At the ωB97X-D3(BJ) level, gaseous MoSF2⁺ (doublet, cation of: difluorosulfidomolybdenum) shows a Hirshfeld charge q(Mo) of 1.10 e, a Hirshfeld charge q(S) of 0.16 e, a net charge on each F atom from Hirshfeld population analysis of -0.13 e, a Hirshfeld spin density on Mo of 1.05, a Hirshfeld spin density on S of -0.10 and a Hirshfeld spin density on each fluorine atom of 0.03.

According to ωB97X-D3(BJ), gaseous Mo(allyl)2⁺ (quartet, cation of: bis(allyl)molybdenum) has a Hirshfeld charge q(Mo) of 0.65 e, a Hirshfeld charge on each allyl ligand of 0.17 e, a Hirshfeld spin density on Mo of 2.71 and a Hirshfeld spin population on each allyl ligand of 0.14.

At the ωB97X-D3(BJ) level, gaseous MoSF4⁺ (doublet, rearranged, cation of: tetrafluorosulfidomolybdenum) shows a Hirshfeld charge q(Mo) of 1.10 e, a Hirshfeld charge q(S) of 0.28 e, a minimum Hirshfeld atomic charge q(F) of -0.13 e, a Hirshfeld charge of the most positive fluorine atom of -0.01 e, a Hirshfeld spin density on Mo of 0.83 and a Hirshfeld spin density on S of -0.04.

At the ωB97X-D3(BJ) level, gaseous Mo(NtBu)H2 (name: (tert-butylimido)dihydridomolybdenum) shows a Hirshfeld charge q(Mo) of 0.51 e, a Hirshfeld partial charge of the tert-butylimido (NtBu) ligand of -0.12 e, a Hirshfeld charge on each terminal H atom bonded to the central Mo of -0.20 e, a Hirshfeld spin density on Mo of 2.06, a Hirshfeld spin population of the tert-butylimido group of -0.09 and a Hirshfeld spin density on each terminal H of the central Mo atom of 0.01.

At the ωB97X-D3(BJ) level, gaseous MoCpMe(CO)3 (name: tricarbonyl(cyclopentadienyl)(methyl)molybdenum) shows a Hirshfeld charge q(Mo) of 0.35 e, a cyclopentadienyl Hirshfeld charge q(Cp) of 0.01 e, a Hirshfeld partial charge on the methyl (Me) ligand of -0.15 e and a net charge on each carbonyl ligand from Hirshfeld population analysis of -0.07 e.

According to ωB97X-D3(BJ), gaseous MoCl(CO)5 (name: pentacarbonylchloromolybdenum) has a Hirshfeld charge q(Mo) of 0.29 e, a Hirshfeld charge q(Cl) of -0.31 e, a minimum Hirshfeld charge on a single CO ligand of -0.06 e, a highest q_Hirshfeld among the carbonyl ligands of 0.02 e, a Hirshfeld spin density on Mo of 0.60 and a Hirshfeld spin density on Cl of 0.12.

At the ωB97X-D3(BJ) level, gaseous MoH2F2⁺ (doublet, rearranged, cation of: difluorodihydridomolybdenum) shows a Hirshfeld charge q(Mo) of 1.07 e, a net charge on each H atom from Hirshfeld population analysis of 0.08 e, a net charge on each F atom from Hirshfeld population analysis of -0.11 e, a Hirshfeld spin density on Mo of 0.98, a Hirshfeld spin density on each hydrogen atom of 0.01 and a Hirshfeld spin density on each fluorine atom of 0.00.

At the ωB97X-D3(BJ) level, gaseous Mo(NtBu)2Br2 (name: dibromobis(tert-butylimido)molybdenum) shows a Hirshfeld charge q(Mo) of 0.64 e, a Hirshfeld charge on each tert-butylimido ligand of -0.10 e and a net charge on each Br atom from Hirshfeld population analysis of -0.22 e.